Calculated properties

Within LDA on r2SCAN+rVV10 geometries, a slab model of the tetragonal Hf0.5Zr0.5O2 (001) surface (P42/nmc, free-standing, 6 cation layers) (2 NH-for-O substitution(s) per 26 Å² surface cell on each side, layer-by-layer Hf/Zr ordering, indices of the 3.6 × 3.6 × 5.2 Å bulk cell) (remark: not checked against measurements; the bare film is only metastable; it may have no barrier to the lower form; only metastable) is found to have a formation energy per NH replacing one O of the pristine slab, using NH3 and producing H2O (negative if favorable) of 1.045 eV.

Within ωB97M-V/SMD//B3LYP-D4, the first transition state in the aqueous oxidation of the In-P bond of In(OH)2(H2O)-PH2 (a cluster model of InP) by H2O2 (4 further explicit waters, etchant at 1 mol/L, multistep oxidation; at this point: P-O forms, O-O breaks and 2 H transfers) (remark: probably too high, as this functional overestimates saddles with a long O-O bond) is found to have a bond order (Wiberg) of the In–P linkage to the departing fragment of 0.81, an intrinsic atomic orbital (IAO) charge on the In center of 1.36 e and an IAO charge q(P) of the leaving atom of -0.07 e.

Within r2SCAN on HSE06 geometries, substitutional fluorine on the oxygen site adjacent to a silicon antisite on the hafnium site in zircon-type hafnium silicate (charge +2, spin 1/2, about C1 symmetry, nucleus: O with 2 Si at 1.71 to 1.77 Å and 1 Hf at 2.56 Å, 2.64 Å from the atom with the most spin) is found to have an e²qQ/h for ¹⁷O of -6.45 MHz and an atomic spin population (Voronoi partitioning) of 0.028 electrons.

Within RPBE, S diffusion along the Σ7 (321)[-111] symmetric tilt grain boundary in fcc Cu (remark: the same calculation in r2SCAN missed its lab check) is found to have an E_a along [-111], with any defect formation energy included of 1.04 eV and an E_a along [1-45], with any defect formation energy included of 1.04 eV.

W(CH3)6 adsorbed on Si-terminated tetragonal WSi2(112) precovered with 6.4 Cl per nm² (1.24 nm² cell) was studied in rev-vdW-DF2 (remark: this method missed its lab check on clean surfaces; the surface itself rearranges; an adsorbed state may be short-lived; only a state on top of the layer, and a chemisorbed one may have been missed; the layer has a lower arrangement that the search missed; may include a further rebuilding of the surface), where its adsorbate binding energy (negative = attractive) equals -0.43 eV.

Within r2SCAN+rVV10//rev-vdW-DF2, MoH2Cp2 adsorbed on Mo(110) precovered with 10.3 CO per nm² (surface cell area 1.75 nm²) (remark: the same calculation in rev-vdW-DF2 missed its lab check on clean surfaces; an adsorbate's ring lies on the surface, and has nearly left its metal; an adsorbed state may be short-lived) is found to have an adsorbate binding energy (negative = attractive) of -2.86 eV.

An O atom (bonded to 1 In and 2 Zn; 3.82 Å from the defect) at an O vacancy holding two H (charge +2; as one H on metal and a hydroxyl; the missing O was bonded to 3 In and 1 Zn; nearest metals Zn at 1.8 Å, In at 2.2 Å, In at 2.3 Å, In at 2.8 Å and In at 3.0 Å) in amorphous In-Zn oxide (In:Zn = 1:1) was studied in HSE06 on r2SCAN geometries (remark: such values missed their lab check; a learned potential made the glass), where its ¹⁷O C_Q equals 3.52 MHz.

Within r2SCAN ΔSCF on r2SCAN+rVV10 geometries, an N atom (in a molecule with no bond to the surface; bonded to 2 C and Si; accepting an H bond from O; one of 3 alike) of intact adsorbed SiH(NMe2)3 on (0001)-oriented α-Al2O3 with its surface hydroxylated to 15.3 bridging OH per nm² (surface concentration Γ = 0.73 nm⁻²) (remark: not checked against measurements) is found to have a N 1s core-level shift relative to N bonded to 2 C and Si in gas-phase SiH(NMe2)3 of -0.96 eV, an initial-state N 1s binding-energy shift vs. N bound to 2 C and Si in gas-phase tris(dimethylamino)silane (TDMAS) of -0.14 eV and a screening contribution to the N 1s binding-energy shift relative to N bonded to 2 C and Si in tris(dimethylamino)silane vapour of -0.82 eV.

the O*-assisted transformation of Ir(acac)3* into Ir(CH3C(O)CHC(CH2)O)(acac)2* and OH* on Ir(100) (acac: acetylacetonate) was studied in RPBE//rev-vdW-DF2 (remark: the barrier may be too low, as DFT didn't follow the whole path), where its reaction barrier referenced to the separately adsorbed reactants equals 0.87 eV.

Within rev-vdW-DF2//r2SCAN+rVV10, the etch step CF4(g) → CF3 (on 3 Ni) + F (on 2 Ni) (CF4 breaking its C-F bond) on clean Ni(100) surface (0.96 nm² surface cell) (remark: not checked against measurements) is found to have an activation barrier relative to the adsorbed state of 1.47 eV, a ΔE_TS (relative to the separated reactants) of 1.34 eV, a transition-state energy relative to the final state, E_TS − E_FS of 1.90 eV and an overall barrier (largest rise from any state to a later one) of 1.47 eV.

An O atom (neighbours Zn at 1.88 Å (which has 4 O), Zn at 1.95 Å (4 O), Zn at 1.97 Å (4 O), Zn at 2.34 Å (5 O)) in amorphous Ga-Zn mixed oxide with a molar Ga-to-Zn ratio of 1:5 (sample 2, generated by quenching, no defect introduced, smeared by 1 eV, energy axis anchored to the peak position measured for ZnO) was studied in r2SCAN with half a core hole (remark: not checked against measurements; a learned potential made the glass), where its O K-edge σ_abs at peak 1 of 3 equals 1.14 Mb, its cross section at the 2nd of 3 maxima in the O K-edge NEXAFS equals 1.20 Mb and its O K-edge XANES intensity at the top of peak 3 of 3 (as a cross section) equals 0.52 Mb.

Within r2SCAN+rVV10 on r2SCAN geometries, an extra germanium atom in porous organosilicate glass (SiCOH) with a 2:3 methyl-to-Si ratio (charge +1, Fermi level at the gap centre, ⟨lowest-energy site⟩ averaged over the simulation cells) (remark: not checked against measurements; the glass is a bond-switching model) is found to have a solution energy referenced to bulk Ge of 3.21 eV and a solution energy relative to a free Ge atom of -0.85 eV.

Substitutional tin on the lanthanum site in A-lanthanum oxide (charge 0, spin 1/2, about C3v symmetry, nucleus: O with 1 Sn at 2.09 Å and 3 La at 2.46 to 2.56 Å, 2.09 Å from the atom with the most spin, mean of 3 alike) was studied in DD-PBE0 on HSE06 geometries (remark: this charge is never the stable one), where its a_iso(¹⁷O) equals -66.8 MHz, its axial component of the ¹⁷O hyperfine tensor, (A∥ − A_iso)/2 equals -18.5 MHz, its e²qQ/h for ¹⁷O equals -4.01 MHz and its atomic spin population (Voronoi partitioning) equals 0.121 electrons.

One impact of a neutral 25 eV Ar atom on α-cristobalite SiO2(101) at a coverage of 4.9 Cl/nm² (incident along the surface normal, aim point 0.1 Å from the topmost Si, trajectory 0.79 Å from Cl (1.9 Å above the top) and 0.10 Å from a top Si, T = 0 K) was studied in r2SCAN molecular dynamics (remark: one trajectory, not a mean), where its largest recoil energy imparted to any one chlorine atom of the target equals 13.36 eV.

Within r2SCAN+rVV10, rock salt Al0.67Sc0.33N with Zn on 4.17% of the cation sites and Hf on 4.17% of the cation sites (stress-free, one quasi-random Al28Sc16Hf2Zn2N48 cell) is found to have an effective coordination number of Hf of 5.9, an average bond length of Hf of 2.151 Å, an effective coordination number of N of 5.8 and an average bond length of N of 2.111 Å.

Within a mean-field microkinetic model on RPBE//rev-vdW-DF2 (worse than guessing on published processes), thermal ALD of TiSi2 on Si-terminated C49-TiSi2(021) (axes a < c < b) from Ti(N(CH3)2)3Cp, then SiH3CH3 (doses: 10 Pa for 2 s then 100 Pa for 10 s, with 5 s purges) (remark: this model missed its lab check; the model has no sink for the precursor's carbon, so any that stays limits growth; no growth of TiSi2; that may be false, as this functional puts deposition too far uphill) is found to have a net Si GPC at 100 °C of 0.00 atoms/nm², a net Ti GPC at 100 °C of 0.00 atoms/nm², a net Si GPC at 200 °C of 0.00 atoms/nm², a net Ti GPC at 200 °C of 0.00 atoms/nm², a net Si GPC at 300 °C of 0.0052 atoms/nm² and a net Ti GPC at 300 °C of 0.00 atoms/nm².